Q: What does PBEsol give for a (110) slab of Ta2WMn (P4/mmm) (4.4 Å film)?
A: The E_vac − E_F is 4.59 eV.

Task: estimate the r2SCAN+rVV10 result for a Cd-on-Mn substitution (CdMn) in Mn2Co4AlGe (R-3m) (1 in 8).
Answer: energy of substitution 2.60 eV